Calculated properties

Ag1 Co2 Sn4 [No. 166] by HSE06 => elastic constant C33 167.8 GPa, elastic constant C44 44.82 GPa, Poisson's ratio (Voigt–Reuss–Hill average) 0.304, polycrystalline longitudinal sound velocity 4.219 km s⁻¹, polycrystalline shear wave velocity 2.238 km s⁻¹, θD from the mean sound velocity 277.2 K
As2 Hf1 Mn2 [No. 139], using the HfMn₂P₂ cell parameters by HSE06 => elastic constant C33 511.5 GPa, elastic constant C44 108.3 GPa, Poisson's ratio (Voigt–Reuss–Hill average) 0.365, polycrystalline longitudinal sound velocity 6.423 km s⁻¹, polycrystalline shear wave velocity 2.962 km s⁻¹, θD from the mean sound velocity 425.7 K
Hf2 Sn1 [No. 194] by r²SCAN => elastic constant C33 252.8 GPa, elastic constant C44 49.85 GPa, Poisson's ratio (Voigt–Reuss–Hill average) 0.286, polycrystalline longitudinal sound velocity 4.034 km s⁻¹, polycrystalline shear wave velocity 2.209 km s⁻¹, θD from the mean sound velocity 264.5 K
Al1 Nb2 Rh2 Sb1 [No. 122], using the Nb₂Rh₂InSb cell parameters by GGA-PBEsol => elastic constant C33 217.4 GPa, elastic constant C44 71.97 GPa, Poisson's ratio (Voigt–Reuss–Hill average) 0.300, polycrystalline longitudinal sound velocity 5.444 km s⁻¹, polycrystalline shear wave velocity 2.912 km s⁻¹, θD from the mean sound velocity 361.9 K
Ge1 Pd1 Pt1 Si1 [No. 99] by HSE06 => elastic constant C33 355.5 GPa, elastic constant C44 84.29 GPa, Poisson's ratio (Voigt–Reuss–Hill average) 0.324, polycrystalline longitudinal sound velocity 4.785 km s⁻¹, polycrystalline shear wave velocity 2.439 km s⁻¹, θD from the mean sound velocity 330.2 K
TiV2AlC2 [P63/mmc] by HSE06 => elastic constant C33 373.9 GPa, elastic constant C44 166.8 GPa, Poisson's ratio (Voigt–Reuss–Hill average) 0.205, polycrystalline longitudinal sound velocity 9.156 km s⁻¹, polycrystalline shear wave velocity 5.576 km s⁻¹, θD from the mean sound velocity 821.9 K
Al3 Cu1 Ni1 Pd1 Zr3 [No. 174] by GGA-PBEsol => elastic constant C33 175.4 GPa, elastic constant C44 92.29 GPa, Poisson's ratio (Voigt–Reuss–Hill average) 0.314, polycrystalline longitudinal sound velocity 5.825 km s⁻¹, polycrystalline shear wave velocity 3.034 km s⁻¹, θD from the mean sound velocity 398.1 K
TaTe2 [R-3m] by rVV10 => elastic constant C33 47.17 GPa, elastic constant C44 11.77 GPa, Poisson's ratio (Voigt–Reuss–Hill average) 0.254
B2 La2 N2 Ni1 Rh1 [No. 115] by GGA-PBEsol => elastic constant C33 288.2 GPa, elastic constant C44 71.15 GPa, Poisson's ratio (Voigt–Reuss–Hill average) 0.308, polycrystalline longitudinal sound velocity 6.008 km s⁻¹, polycrystalline shear wave velocity 3.163 km s⁻¹, θD from the mean sound velocity 446.2 K
Ga1 Ni2 Y4 Zn1 [No. 166] by GGA-PBEsol => elastic constant C33 129.1 GPa, elastic constant C44 33.24 GPa, Poisson's ratio (Voigt–Reuss–Hill average) 0.316, polycrystalline longitudinal sound velocity 4.511 km s⁻¹, polycrystalline shear wave velocity 2.342 km s⁻¹, θD from the mean sound velocity 286.2 K
Ir1 Ni1 Si1 [No. 129] by r²SCAN => elastic constant C33 432.2 GPa, elastic constant C44 80.91 GPa, Poisson's ratio (Voigt–Reuss–Hill average) 0.359, polycrystalline longitudinal sound velocity 5.409 km s⁻¹, polycrystalline shear wave velocity 2.536 km s⁻¹, θD from the mean sound velocity 368.3 K
potassium tetrahydridozincate [No. 139] by GGA-PBEsol => elastic constant C33 35.91 GPa, elastic constant C44 14.20 GPa, Poisson's ratio (Voigt–Reuss–Hill average) 0.206, polycrystalline longitudinal sound velocity 4.401 km s⁻¹, polycrystalline shear wave velocity 2.678 km s⁻¹, θD from the mean sound velocity 365.5 K
W2 Zr5 [No. 166] by r²SCAN (remark: doubtful: the cells may differ in a second way, such as a distortion that only some of them made, so their differences needn't come from the stated change) => elastic constant C33 213.5 GPa, elastic constant C44 30.56 GPa
Ba1 P1 Ru2 Sb1 [No. 107], using the BaRu₂AsP cell parameters by HSE06 => elastic constant C33 97.49 GPa, elastic constant C44 53.81 GPa, Poisson's ratio (Voigt–Reuss–Hill average) 0.291, polycrystalline longitudinal sound velocity 4.706 km s⁻¹, polycrystalline shear wave velocity 2.555 km s⁻¹, θD from the mean sound velocity 310.8 K
Co2Ga2Sn [P-3m1] by HSE06 => elastic constant C33 299.9 GPa, elastic constant C44 50.06 GPa, Poisson's ratio (Voigt–Reuss–Hill average) 0.312, polycrystalline longitudinal sound velocity 5.224 km s⁻¹, polycrystalline shear wave velocity 2.728 km s⁻¹, θD from the mean sound velocity 371.6 K
Eu3Bi2 [R-3c] by GGA-PBEsol => elastic constant C33 20.10 GPa, elastic constant C44 3.98 GPa, largest atomic spin magnetic moment 6.884 μ_B, Poisson's ratio (Voigt–Reuss–Hill average) 0.410, polycrystalline longitudinal sound velocity 2.051 km s⁻¹, polycrystalline shear wave velocity 0.802 km s⁻¹
Ti2SSeTe2 [R3m] by r2SCAN+rVV10 => elastic constant C33 40.20 GPa, elastic constant C44 11.34 GPa, Poisson's ratio (Voigt–Reuss–Hill average) 0.244
Au1 In1 Pd2 [No. 123] by HSE06 => elastic constant C33 198.3 GPa, elastic constant C44 75.79 GPa, Poisson's ratio (Voigt–Reuss–Hill average) 0.331, polycrystalline longitudinal sound velocity 4.116 km s⁻¹, polycrystalline shear wave velocity 2.069 km s⁻¹, θD from the mean sound velocity 270.6 K
Al1 Ni12 Si3 [No. 123] by GGA-PBEsol => elastic constant C33 333.2 GPa, elastic constant C44 146.5 GPa, Poisson's ratio (Voigt–Reuss–Hill average) 0.289, polycrystalline longitudinal sound velocity 6.877 km s⁻¹, polycrystalline shear wave velocity 3.744 km s⁻¹, θD from the mean sound velocity 567.9 K
PtNi2Cu2Al5 [P4mm] by HSE06 => elastic constant C33 180.0 GPa, elastic constant C44 102.7 GPa, Poisson's ratio (Voigt–Reuss–Hill average) 0.318, polycrystalline longitudinal sound velocity 5.605 km s⁻¹, polycrystalline shear wave velocity 2.897 km s⁻¹, θD from the mean sound velocity 411.9 K
Te1 Ti2 [No. 194] by HSE06 => elastic constant C33 239.3 GPa, elastic constant C44 83.38 GPa, Poisson's ratio (Voigt–Reuss–Hill average) 0.262, polycrystalline longitudinal sound velocity 5.498 km s⁻¹, polycrystalline shear wave velocity 3.122 km s⁻¹, θD from the mean sound velocity 382.6 K
Ag4 Ca3 Sr1 [No. 156] by r²SCAN => elastic constant C33 25.22 GPa, elastic constant C44 9.86 GPa, Poisson's ratio (Voigt–Reuss–Hill average) 0.329, polycrystalline longitudinal sound velocity 3.120 km s⁻¹, polycrystalline shear wave velocity 1.576 km s⁻¹, θD from the mean sound velocity 164.6 K
CdPtAu6 [I4/mmm] by r²SCAN => elastic constant C33 166.6 GPa, elastic constant C44 23.41 GPa, Poisson's ratio (Voigt–Reuss–Hill average) 0.435, polycrystalline longitudinal sound velocity 3.201 km s⁻¹, polycrystalline shear wave velocity 1.089 km s⁻¹, θD from the mean sound velocity 142.0 K
BiCsSe2 [R-3m], on the lattice of SmCsSe2 by GGA-PBEsol => elastic constant C33 62.91 GPa, elastic constant C44 24.39 GPa, Poisson's ratio (Voigt–Reuss–Hill average) 0.270, polycrystalline longitudinal sound velocity 3.125 km s⁻¹, polycrystalline shear wave velocity 1.753 km s⁻¹, θD from the mean sound velocity 181.1 K
LaLuSb2 [P4/mmm] by GGA-PBEsol => elastic constant C33 154.3 GPa, elastic constant C44 20.60 GPa, Poisson's ratio (Voigt–Reuss–Hill average) 0.262, polycrystalline longitudinal sound velocity 3.742 km s⁻¹, polycrystalline shear wave velocity 2.125 km s⁻¹, θD from the mean sound velocity 225.2 K
Al3 Pd1 Sr1 [No. 107] by GGA-PBEsol => elastic constant C33 119.0 GPa, elastic constant C44 41.59 GPa, Poisson's ratio (Voigt–Reuss–Hill average) 0.286, polycrystalline longitudinal sound velocity 5.265 km s⁻¹, polycrystalline shear wave velocity 2.884 km s⁻¹, θD from the mean sound velocity 349.7 K
Ba1 O6 P1 W1 [No. 149] by N12 => elastic constant C33 133.5 GPa, elastic constant C44 34.34 GPa, Poisson's ratio (Voigt–Reuss–Hill average) 0.319, polycrystalline longitudinal sound velocity 5.448 km s⁻¹, polycrystalline shear wave velocity 2.810 km s⁻¹, θD from the mean sound velocity 393.3 K
Ni1 Pd1 Si1 [No. 129] by GGA-PBEsol => elastic constant C33 367.6 GPa, elastic constant C44 84.09 GPa, Poisson's ratio (Voigt–Reuss–Hill average) 0.335, polycrystalline longitudinal sound velocity 6.016 km s⁻¹, polycrystalline shear wave velocity 3.000 km s⁻¹, θD from the mean sound velocity 432.8 K
Se8 Ti3 Zr1 [No. 166] by r2SCAN+D3(BJ) => elastic constant C33 40.66 GPa, elastic constant C44 4.47 GPa, Poisson's ratio (Voigt–Reuss–Hill average) 0.289
Be1 Mg3 N2 O1 [No. 123] by r²SCAN => elastic constant C33 340.4 GPa, elastic constant C44 48.93 GPa, Poisson's ratio (Voigt–Reuss–Hill average) 0.260, polycrystalline longitudinal sound velocity 9.075 km s⁻¹, polycrystalline shear wave velocity 5.170 km s⁻¹, θD from the mean sound velocity 788.3 K
Ge2 Mo3 Si1 Zr3 [No. 189] by GGA-PBEsol => elastic constant C33 246.8 GPa, elastic constant C44 107.8 GPa, Poisson's ratio (Voigt–Reuss–Hill average) 0.302, polycrystalline longitudinal sound velocity 6.019 km s⁻¹, polycrystalline shear wave velocity 3.207 km s⁻¹, θD from the mean sound velocity 416.6 K
Lu3 O1 [No. 193] by r²SCAN => elastic constant C33 154.5 GPa, elastic constant C44 53.76 GPa, Poisson's ratio (Voigt–Reuss–Hill average) 0.242, polycrystalline longitudinal sound velocity 3.660 km s⁻¹, polycrystalline shear wave velocity 2.136 km s⁻¹, θD from the mean sound velocity 253.8 K